At the r²SCAN level, a phosphorus self-interstitial (Pᵢ) in 3C-gallium phosphide (charge +1, atom: P with 2 P at 2.19 Å and 1 Ga at 2.22 Å, part of the defect) shows a QTAIM atomic charge of P in the ground state of -0.29 e and a shift in the QTAIM atomic charge of P from its value in the defect-free crystal of 0.51 e. At the ωB97M-V//ωB97X-D3(BJ) level, gaseous BrF3 (name: bromine trifluoride) (remark: not checked against measurements; spin-contaminated) shows a vertical detachment energy of the anion of 5.03 eV.